First-principles data

1. α-MoTe2, Be_Mo: r²SCAN+rVV10 (remark: this charge state isn't settled) Bader charge of the Be atom in charge state +2 1.38 e, Bader charge of the Be atom in charge state +1 1.37 e, Bader charge of the Be atom in charge state 0 1.39 e, Bader charge of the Be atom in charge state -1 1.42 e